DFT results

| Formula | Space group | Functional | Result |
|---|---|---|---|
| Ca₄N₄SeS | C2, no. 5 | r2SCAN | density of states within about 0.4 eV of the Fermi energy 0.526 states/eV per atom; highest zone-center phonon frequency of the computed cell 1579 cm⁻¹; formation energy referenced to the C2/c phases of Ca₂N₂S and Ca₂N₂Se 2.923 meV per atom |
| SnI₂ | P3m1, no. 156 | LDA | volume 38.2 Å^3/atom |